When oxygen vacancy with incorporated chlorine near the interface between amorphous ZrO₂ and the amorphous Al₂O₃ beneath it (depth in a-Al₂O₃ = 0.1 Å, relative to interface 1) is calculated with HSE06 hybrid DFT (remark: one site in one model; shallow levels aren't counted), the stable charge state q at E_F = E_V (amorphous ZrO₂) is 1 e and the equilibrium defect charge in the n-type limit, E_F = E_C of amorphous ZrO₂ is -1 e.